First-principles data

LiYCu2P2 (P-3m1) by DFT-r2SCAN → volume 15.0 Å³/atom
MgHfBi, (100) slab, t_film ≈ 11 Å, surface ∥ parent {110}_tet, Cd replacing the outermost Mg by DFT (LDA) → density of states within about 0.2 eV of the Fermi level 0.437 states/eV per atom